α-quartz SiO2(10-10) covered with vicinal silanols at a density of 7.6 nm⁻², band of the Si-O stretch of OH bonded to Si (the lower in wavenumber of 2 such; 5 modes per cell), supercell cross-section 1.3 nm² | r2SCAN+rVV10 | average length of the bonds undergoing the stretching vibration: 1.634 angstrom | Cartesian force constant of the bonded pair projected onto the bond axis: 25.0 eV/Å²